First-principles data

With r2SCAN + SOC, we obtain for holes in GaAl3N4 [Pmn21] a (S²σ/τ)_max at T = 300 K of 12 ×10¹⁰ W/(m K² s), a (S²σ/τ)_max at T = 600 K of 35 ×10¹⁰ W/(m K² s) and a (S²σ/τ)_max at T = 900 K of 58 ×10¹⁰ W/(m K² s). Calculations on valence-band holes in Ag₃Bi₃TiS₈ (silver bismuth titanium sulfide) [R3̄m] with HSE06 + SOC yield a (S²σ/τ)_max at T = 300 K of 10 ×10¹⁰ W/(m K² s), a (S²σ/τ)_max at T = 600 K of 27 ×10¹⁰ W/(m K² s) and a (S²σ/τ)_max at T = 900 K of 48 ×10¹⁰ W/(m K² s). Calculations on electron carriers in BaCa₂Sb₂ (barium calcium antimonide) [P3̄m1] with r2SCAN + SOC yield a (S²σ/τ)_max at T = 300 K of 11 ×10¹⁰ W/(m K² s), a (S²σ/τ)_max at T = 600 K of 29 ×10¹⁰ W/(m K² s) and a (S²σ/τ)_max at T = 900 K of 45 ×10¹⁰ W/(m K² s). With r2SCAN + SOC, we obtain for electron carriers in LaScGeO₅ [C2/c] a (S²σ/τ)_max at T = 300 K of 3.0 ×10¹⁰ W/(m K² s), a (S²σ/τ)_max at T = 600 K of 7.5 ×10¹⁰ W/(m K² s) and a (S²σ/τ)_max at T = 900 K of 12 ×10¹⁰ W/(m K² s). Calculations on valence-band holes in HfGeTe₄ [Cmc2₁] with r2SCAN + SOC (remark: The undoped crystal's own electrons and holes change the coefficient by 10 μV/K or more up to 10¹⁸ per cm³ at 600 K and up to 10¹⁹ at 900 K, and the second set's often at heavier doping and lower temperature too. Those values hang on the gap, and on giving electrons and holes the same relaxation time. r2SCAN usually makes a gap too narrow. HSE06 gives these bands a gap of 0.64 eV) yield a maximum S²σ/τ at 300 K for abs(S) ≥ 100 μV/K of 2.4 ×10¹⁰ W/(m K² s) and a maximum S²σ/τ at 600 K for abs(S) ≥ 100 μV/K of 11 ×10¹⁰ W/(m K² s). Calculations on electrons in IrBiAs [P21/c] with HSE06 + SOC yield a maximum S²σ/τ at 300 K for abs(S) ≥ 100 μV/K of 4.6 ×10¹⁰ W/(m K² s) and a maximum S²σ/τ at 600 K for abs(S) ≥ 100 μV/K of 17 ×10¹⁰ W/(m K² s). Calculations on electron carriers in Sn(PO₄)F [Pnma] with HSE06 + SOC yield a (S²σ/τ)_max at T = 300 K of 3.0 ×10¹⁰ W/(m K² s), a (S²σ/τ)_max at T = 600 K of 8.3 ×10¹⁰ W/(m K² s) and a (S²σ/τ)_max at T = 900 K of 15 ×10¹⁰ W/(m K² s). With r2SCAN + SOC, we obtain for electron carriers in Ti₃O₃N₂ [Cm] a (S²σ/τ)_max at T = 300 K of 9.0 ×10¹⁰ W/(m K² s), a (S²σ/τ)_max at T = 600 K of 20 ×10¹⁰ W/(m K² s) and a (S²σ/τ)_max at T = 900 K of 27 ×10¹⁰ W/(m K² s). Calculations on holes in La2HfN2S2 [I4/mmm] with r2SCAN + SOC (remark: The undoped crystal's own electrons and holes change the coefficient by 10 μV/K or more up to 10¹⁸ per cm³ at 900 K, and the second set's often at heavier doping and lower temperature too. Those values hang on the gap, and on giving electrons and holes the same relaxation time. r2SCAN usually makes a gap too narrow. HSE06 gives these bands a gap of 1.62 eV) yield a maximum S²σ/τ at 900 K for abs(S) ≥ 100 μV/K of 23 ×10¹⁰ W/(m K² s). With r2SCAN + SOC, we obtain for valence-band holes in RbZn₄(BO₃)₃ [P2/c] a (S²σ/τ)_max at T = 300 K of 16 ×10¹⁰ W/(m K² s), a (S²σ/τ)_max at T = 600 K of 19 ×10¹⁰ W/(m K² s) and a (S²σ/τ)_max at T = 900 K of 19 ×10¹⁰ W/(m K² s). With r2SCAN + SOC, we obtain for electrons in Ag2MgSiTe4 [I-42m] (remark: The undoped crystal's own electrons and holes change the coefficient by 10 μV/K or more up to 10¹⁸ per cm³ at 900 K, and the second set's often at heavier doping and lower temperature too. Those values hang on the gap, and on giving electrons and holes the same relaxation time. r2SCAN usually makes a gap too narrow. HSE06 gives these bands a gap of 1.22 eV) a (S²σ/τ)_max at T = 300 K of 5.6 ×10¹⁰ W/(m K² s), a (S²σ/τ)_max at T = 600 K of 17 ×10¹⁰ W/(m K² s) and a (S²σ/τ)_max at T = 900 K of 30 ×10¹⁰ W/(m K² s). Calculations on electron carriers in lithium tellurite (Li₂TeO₃) [C2/c] with HSE06 + SOC yield a (S²σ/τ)_max at T = 300 K of 8.4 ×10¹⁰ W/(m K² s), a (S²σ/τ)_max at T = 600 K of 14 ×10¹⁰ W/(m K² s) and a (S²σ/τ)_max at T = 900 K of 17 ×10¹⁰ W/(m K² s).